Simulation summary

Formula  Symmetry  Functional  net spin moment [μB per atom]
ZrNi4Sn  F-43m, no. 216  DFT-r2SCAN  0.11
ordered Sc0.125Ga0.875N  Cm, no. 8  DFT-r2SCAN  0.00